DFT results

reaction of SiF₃-N(SiH₃)₂ (Si3N4 cluster model) with two HF in water to break the Si–N bond, 3 further explicit waters, etchant at 1 mol/L, its parts already together, associative path
functional: ωB97M-V/SMD//B3LYP-D4
remark: this method missed its lab check; the change with temperature is unreliable; ωB97M-V's Si-N barriers are far below those from measured etch rates
Gibbs free energy barrier at 80 °C (largest rise from the reactants or any preceding minimum): 50.5 kJ mol⁻¹
base-10 logarithm of the per-bond Eyring rate in s⁻¹ at 80 °C and a pre-associated etchant concentration of 1 mol L⁻¹: 5.4

the aqueous cleavage of the Si-O bond of Si(OSiH3)F2-OSiH3 (a cluster model of SiO2) by HF, 6 further explicit waters, etchant at 1 mol/L, associative path
functional: ωB97M-V/SMD//B3LYP-D4
remark: this method missed its lab check; the change with temperature is unreliable
Gibbs free energy barrier at 80 °C (largest rise from the reactants or any preceding minimum): 54.0 kJ mol⁻¹
log10 of the pseudo-first-order Eyring rate constant per bond in s⁻¹ at 80 °C and 1 mol/L etchant: 4.9

Ge–Ge bond-breaking reaction between water and Ge(GeH₃)(SiH₃)(OH)-GeH₃ (a cluster representing SiGe) under aqueous conditions, 3 further explicit waters, in pure water, direct path with no adduct
functional: ωB97M-V/SMD//B3LYP-D4
remark: this method missed its lab check; the change with temperature is unreliable; ωB97M-V's barriers for Ge and SiGe are far above those from measured etch rates
Gibbs free energy barrier at 80 °C (largest rise from the reactants or any preceding minimum): 153.9 kJ mol⁻¹
log10 of the Eyring rate constant per bond (s⁻¹) in pure water at 80 °C: -9.9
Gibbs free energy barrier at 160 °C (largest rise from the reactants or any preceding minimum): 167.0 kJ mol⁻¹
log10 of the Eyring rate constant per bond (s⁻¹) in pure water at 160 °C: -7.2

aqueous cleavage of the Si-O bond of Si(OSi(OH)3)2(OH)-OSi(OH)3 (a cluster model of SiO2) by HF with H3O⁺, 3 further explicit waters, etchant at 1 mol/L, its parts already together, associative path
functional: ωB97M-V/SMD//B3LYP-D4
remark: this method missed its lab check; the change with temperature is unreliable
Gibbs free energy barrier at 80 °C (largest rise from the reactants or any preceding minimum): 76.7 kJ mol⁻¹
base-10 logarithm of the per-bond Eyring rate in s⁻¹ at 80 °C and a pre-associated etchant concentration of 1 mol L⁻¹: 1.5

HF-mediated Ge–Si bond hydrolysis in GeH₂(SiH₃)–SiH₃ (SiGe cluster model) in water, 3 further explicit waters, etchant at 1 mol/L, direct path with no adduct
functional: ωB97M-V/SMD//B3LYP-D4
remark: this method missed its lab check; the change with temperature is unreliable; ωB97M-V's barriers for Ge and SiGe are far above those from measured etch rates
Gibbs free energy barrier at 80 °C (largest rise from the reactants or any preceding minimum): 192.0 kJ mol⁻¹
log10 of the pseudo-first-order Eyring rate constant per bond in s⁻¹ at 80 °C and 1 mol/L etchant: -15.5

Si-N scission by HF with H₃O⁺ (aqueous, H-rich nitride or polysilazane cluster model SiH₃-NHSiH₃), 3 further explicit waters, etchant at 1 mol/L, its parts already together, associative path
functional: ωB97M-V/SMD//B3LYP-D4
remark: this method missed its lab check; the change with temperature is unreliable; ωB97M-V's Si-N barriers are far below those from measured etch rates
Gibbs free energy barrier at 80 °C (largest rise from the reactants or any preceding minimum): 33.2 kJ mol⁻¹
base-10 logarithm of the per-bond Eyring rate in s⁻¹ at 80 °C and a pre-associated etchant concentration of 1 mol L⁻¹: 8.0

reaction in which aqueous H₂O₂ retains its O–O bond while splitting the Ti–N bond of a Ti(OH)₃-NH₂ cluster mimicking an oxidized titanium nitride surface, 3 further explicit waters, etchant at 1 mol/L, a path on which the metal first binds the new group
functional: ωB97M-V/SMD//B3LYP-D4
remark: this method missed its lab check; the change with temperature is unreliable; the metal has fewer neighbors than in many solids, so may react far more easily than its film; the metal may hold too few waters; ωB97M-V's barriers on metals are below measured ones
Gibbs free energy barrier at 80 °C (largest rise from the reactants or any preceding minimum): 52.7 kJ mol⁻¹
log10 of the pseudo-first-order Eyring rate constant per bond in s⁻¹ at 80 °C and 1 mol/L etchant: 5.1

Si–C bond cleavage by aqueous OH⁻ in the low-k organosilicate cluster model Si(OH)F₂-CH₃, 3 further explicit waters, etchant at 1 mol/L, associative path
functional: ωB97M-V/SMD//B3LYP-D4
remark: this method missed its lab check; the change with temperature is unreliable
Gibbs free energy barrier at 80 °C (largest rise from the reactants or any preceding minimum): 152.3 kJ mol⁻¹
log10 of the pseudo-first-order Eyring rate constant per bond in s⁻¹ at 80 °C and 1 mol/L etchant: -9.7

aqueous cleavage of the Si-N bond of Si(OH)3-NH2 (a cluster model of silicon nitride) by water (helped by acetic acid), 3 further explicit waters, etchant at 1 mol/L, associative path
functional: ωB97M-V/SMD//B3LYP-D4
remark: this method missed its lab check; the change with temperature is unreliable; ωB97M-V's Si-N barriers are far below those from measured etch rates
Gibbs free energy barrier at 80 °C (largest rise from the reactants or any preceding minimum): 28.3 kJ mol⁻¹
log10 of the pseudo-first-order Eyring rate constant per bond in s⁻¹ at 80 °C and 1 mol/L etchant: 8.7

the aqueous cleavage of the Si-O bond of Si(OH)-O at a bridgehead of the cage Si(OSiH2O)3SiH (a cluster model of SiO2) by OH⁻, 3 further explicit waters, etchant at 1 mol/L, associative path
functional: ωB97M-V/SMD//B3LYP-D4
remark: this method missed its lab check; the change with temperature is unreliable
Gibbs free energy barrier at 80 °C (largest rise from the reactants or any preceding minimum): 64.4 kJ mol⁻¹
log10 of the pseudo-first-order Eyring rate constant per bond in s⁻¹ at 80 °C and 1 mol/L etchant: 3.3

water-induced Ge–H scission in GeH₃-H under aqueous conditions, 3 further explicit waters, in pure water, direct path with no adduct
functional: ωB97M-V/SMD//B3LYP-D4
remark: this method missed its lab check; the change with temperature is unreliable; ωB97M-V's barriers for Ge and SiGe are far above those from measured etch rates
Gibbs free energy barrier at 80 °C (largest rise from the reactants or any preceding minimum): 195.6 kJ mol⁻¹
log10 of the Eyring rate constant per bond (s⁻¹) in pure water at 80 °C: -16.1
Gibbs free energy barrier at 160 °C (largest rise from the reactants or any preceding minimum): 207.1 kJ mol⁻¹
log10 of the Eyring rate constant per bond (s⁻¹) in pure water at 160 °C: -12.0

aqueous HF + HCl etch step that breaks the Si-O bond of the SiO₂ model cluster Si(OSiH₃)₂F-OSiH₃, 3 further explicit waters, etchant at 1 mol/L, its parts already together, associative path
functional: ωB97M-V/SMD//B3LYP-D4
remark: this method missed its lab check; the change with temperature is unreliable
Gibbs free energy barrier at 80 °C (largest rise from the reactants or any preceding minimum): 71.6 kJ mol⁻¹
base-10 logarithm of the per-bond Eyring rate in s⁻¹ at 80 °C and a pre-associated etchant concentration of 1 mol L⁻¹: 2.3

aqueous cleavage of the Si-H bond of Si-H on the dimer of a nine-atom cage cut from Si(100) and capped with H (a cluster model of silicon) by OH⁻, 3 further explicit waters, etchant at 1 mol/L, associative path
functional: ωB97M-V/SMD//B3LYP-D4
remark: this method missed its lab check; the change with temperature is unreliable
Gibbs free energy barrier at 80 °C (largest rise from the reactants or any preceding minimum): 82.9 kJ mol⁻¹
log10 of the pseudo-first-order Eyring rate constant per bond in s⁻¹ at 80 °C and 1 mol/L etchant: 0.6

aqueous cleavage of the Si-N bond of Si(OPO(OH)2)(OH)2-NHSiH3 (a cluster model of nitride in phosphoric acid) by HF2⁻, 3 further explicit waters, etchant at 1 mol/L, associative path
functional: ωB97M-V/SMD//B3LYP-D4
remark: this method missed its lab check; the change with temperature is unreliable; ωB97M-V's Si-N barriers are far below those from measured etch rates
Gibbs free energy barrier at 80 °C (largest rise from the reactants or any preceding minimum): 33.3 kJ mol⁻¹
log10 of the pseudo-first-order Eyring rate constant per bond in s⁻¹ at 80 °C and 1 mol/L etchant: 7.9

the aqueous cleavage of the Si-Si bond of SiH(SiH3)(OH)-SiH3 (a cluster model of silicon) by acid hydrolysis with H3O⁺, 3 further explicit waters, etchant at 1 mol/L, associative path
functional: ωB97M-V/SMD//B3LYP-D4
remark: this method missed its lab check; the change with temperature is unreliable; probably too high, as the hydronium must stay beside the bond
Gibbs free energy barrier at 80 °C (largest rise from the reactants or any preceding minimum): 165.1 kJ mol⁻¹
log10 of the pseudo-first-order Eyring rate constant per bond in s⁻¹ at 80 °C and 1 mol/L etchant: -11.6
Gibbs free energy barrier at 160 °C (largest rise from the reactants or any preceding minimum): 182.3 kJ mol⁻¹
log10 of the pseudo-first-order Eyring rate constant per bond in s⁻¹ at 160 °C and 1 mol/L etchant: -9.0

aqueous-phase scission of the indium–oxygen bond in In(OH)₂(H₂O)-OIn(OH)₂(H₂O) (a molecular model for In₂O₃) by HF, 3 further explicit waters, etchant at 1 mol/L, a path on which the metal first binds the new group
functional: ωB97M-V/SMD//B3LYP-D4
remark: this method missed its lab check; the change with temperature is unreliable; the metal has fewer neighbors than in many solids, so may react far more easily than its film; the metal may hold too few waters; ωB97M-V's barriers on metals are below measured ones; forms with a further bridge, which can be much lower, were left out
Gibbs free energy barrier at 80 °C (largest rise from the reactants or any preceding minimum): 59.1 kJ mol⁻¹
log10 of the pseudo-first-order Eyring rate constant per bond in s⁻¹ at 80 °C and 1 mol/L etchant: 4.1

cleavage of the Ga–O bond by aqueous F⁻ in the Ga(OH)₂(H₂O)-OGa(OH)₂(H₂O) cluster model of Ga₂O₃, 3 further explicit waters, etchant at 1 mol/L, a path on which the metal first binds the new group
functional: ωB97M-V/SMD//B3LYP-D4
remark: this method missed its lab check; the change with temperature is unreliable; the metal has fewer neighbors than in many solids, so may react far more easily than its film; the metal may hold too few waters; ωB97M-V's barriers on metals are below measured ones; forms with a further bridge, which can be much lower, were left out
Gibbs free energy barrier at 80 °C (largest rise from the reactants or any preceding minimum): 43.2 kJ mol⁻¹
log10 of the pseudo-first-order Eyring rate constant per bond in s⁻¹ at 80 °C and 1 mol/L etchant: 6.5

the aqueous oxidation of the Si-Ge bond of SiH(GeH3)(OH)-GeH3 (a cluster model of SiGe) by peracetic acid, 3 further explicit waters, etchant at 1 mol/L, multistep oxidation
functional: ωB97M-V/SMD//B3LYP-D4
remark: this method missed its lab check; the change with temperature is unreliable; ωB97M-V's barriers for Ge and SiGe are far above those from measured etch rates
Gibbs free energy barrier at 80 °C (largest rise from the reactants or any preceding minimum): 87.4 kJ mol⁻¹
log10 of the pseudo-first-order Eyring rate constant per bond in s⁻¹ at 80 °C and 1 mol/L etchant: -0.1

OH⁻-induced Si–Si bond breaking in SiH(OSiH₃)₂–SiH₃ in water (cluster model for native silicon oxide), 3 further explicit waters, etchant at 1 mol/L, associative path
functional: ωB97M-V/SMD//B3LYP-D4
remark: this method missed its lab check; the change with temperature is unreliable; rough, as its top isn't a saddle
Gibbs free energy barrier at 80 °C (largest rise from the reactants or any preceding minimum): 51.9 kJ mol⁻¹
log10 of the pseudo-first-order Eyring rate constant per bond in s⁻¹ at 80 °C and 1 mol/L etchant: 5.2

aqueous oxidation of the Si-As bond of Si(OH)3-AsH2 (a cluster model of arsenic-doped silicon) by HO2⁻, 3 further explicit waters, etchant at 1 mol/L, multistep oxidation
functional: ωB97M-V/SMD//B3LYP-D4
remark: this method missed its lab check; the change with temperature is unreliable
Gibbs free energy barrier at 80 °C (largest rise from the reactants or any preceding minimum): 41.8 kJ mol⁻¹
log10 of the pseudo-first-order Eyring rate constant per bond in s⁻¹ at 80 °C and 1 mol/L etchant: 6.7

aqueous-phase scission of the niobium–oxygen bond in NbO(OH)₂-ONbO(OH)₂ (a molecular model for Nb₂O₅) by the OH⁻ ion, 3 further explicit waters, etchant at 1 mol/L, hydrolysis
functional: ωB97M-V/SMD//B3LYP-D4
remark: this method missed its lab check; the change with temperature is unreliable; the metal has fewer neighbors than in many solids, so may react far more easily than its film; the metal may hold too few waters; ωB97M-V's barriers on metals are below measured ones; forms with a further bridge, which can be much lower, were left out
Gibbs free energy barrier at 80 °C (largest rise from the reactants or any preceding minimum): 63.1 kJ mol⁻¹
log10 of the pseudo-first-order Eyring rate constant per bond in s⁻¹ at 80 °C and 1 mol/L etchant: 3.5

aqueous cleavage of the Si-H bond of Si(SiH3)3-H (a cluster model of silicon) by F⁻ with NH4⁺, 3 further explicit waters, etchant at 1 mol/L, its parts already together, associative path
functional: ωB97M-V/SMD//B3LYP-D4
remark: this method missed its lab check; the change with temperature is unreliable
Gibbs free energy barrier at 80 °C (largest rise from the reactants or any preceding minimum): 108.8 kJ mol⁻¹
base-10 logarithm of the per-bond Eyring rate in s⁻¹ at 80 °C and a pre-associated etchant concentration of 1 mol L⁻¹: -3.2

aqueous cleavage of the In-O bond of [In(OH)3-OSi(OH)3]⁻ (a cluster model of a silicate of In) by HF with H3O⁺, 3 further explicit waters, etchant at 1 mol/L, its parts already together, a path on which the metal first binds the new group
functional: ωB97M-V/SMD//B3LYP-D4
remark: this method missed its lab check; the change with temperature is unreliable; the metal has fewer neighbors than in many solids, so may react far more easily than its film; the metal may hold too few waters; ωB97M-V's barriers on metals are below measured ones; forms with a further bridge, which can be much lower, were left out
Gibbs free energy barrier at 80 °C (largest rise from the reactants or any preceding minimum): 37.2 kJ mol⁻¹
base-10 logarithm of the per-bond Eyring rate in s⁻¹ at 80 °C and a pre-associated etchant concentration of 1 mol L⁻¹: 7.4

the aqueous cleavage of the Si-N bond of Si(NH2)3-NHSi(OH)3 (a cluster model of silicon nitride) by F⁻, 3 further explicit waters, etchant at 1 mol/L, associative path
functional: ωB97M-V/SMD//B3LYP-D4
remark: this method missed its lab check; the change with temperature is unreliable; ωB97M-V's Si-N barriers are far below those from measured etch rates
Gibbs free energy barrier at 80 °C (largest rise from the reactants or any preceding minimum): 62.1 kJ mol⁻¹
log10 of the pseudo-first-order Eyring rate constant per bond in s⁻¹ at 80 °C and 1 mol/L etchant: 3.7